Within PET-OMat-S (machine-learned potential), Ga₃AlPBi₃ (Amm2) is found to have a mean atomic volume of 30.3 Å3/atom.